Computed values

monoclinic CoMn3Hf4 [P2/m] by DFT (r2SCAN) => ⟨V_Bader⟩(Hf) 16.4 Å3, ⟨V_Bader⟩(Mn) 18.0 Å3, ⟨V_Bader⟩(Co) 18.7 Å3
Cs3AuCl2 [Immm] by r²SCAN+rVV10 => Pugh's ratio B/G 2.52, speed of longitudinal sound waves 2.26 km/s, transverse speed of sound 1.15 km/s, mean sound velocity vm 1.29 km/s, Debye temperature (ΘD) 110 K, minimum lattice thermal conductivity 0.21 W/m-K
orthorhombic ZnAg2Ca6 [Fmmm] by DFT (r2SCAN) => ρλ product along the least favorable axis 16.5 ×10⁻¹⁶ Ω m²
tetragonal Pd7MgAs2Te2 [I4/mmm] by DFT (r2SCAN) (remark: metallic, and in good metals electrons carry most of the heat) => Pugh's ratio B/G 2.83, speed of longitudinal sound waves 4.30 km/s, transverse speed of sound 2.11 km/s, mean sound velocity vm 2.37 km/s, Debye temperature (ΘD) 264 K, minimum lattice thermal conductivity 0.66 W/m-K
triclinic CrGa2S4 [P-1] by r²SCAN+rVV10 => valence-band hole effective mass at an angle of 22° to the reciprocal axis a* 1.6 m₀, hole effective mass at 25° from the b axis 5.8 m₀, hole effective mass at 17° from the normal to the ab plane 8.5 m₀
rhombohedral MnGeSe3 [R-3] by r²SCAN+rVV10 => N(EF) 0.41 per eV per atom
monoclinic Ga3Sr3Si [C2/m] by DFT (r2SCAN) => N(EF) 0.44 per eV per atom
trigonal C10H8N4S [P3221] by r²SCAN+rVV10 => n(S 3p) per atom summed over filled states 3.7, centre of gravity of the occupied S 3p states with respect to the top of the valence band -3.35 eV
rhombohedral HoRbSe2 [R-3m] by r²SCAN+rVV10 => avg. Bader charge (Rb) 0.79 e, avg. Bader charge (Ho) 1.91 e, avg. Bader charge (Se) -1.35 e
orthorhombic CaKRb2Cl5 [Immm] by r²SCAN+rVV10 => energy separation between the two highest valence bands 0.00 eV
BaMgAg4In2 [R-3m] by DFT (r2SCAN) => color coordinate L* 81, a* value 7, CIELAB b* 1, C* 7
orthorhombic Ta6Bi6SrBa2O27 [Immm] by DFT (r2SCAN) => electron m* (∥ a) 0.32 m₀, effective electron mass in the b direction 0.32 m₀, electron effective mass me* along the c direction 32 m₀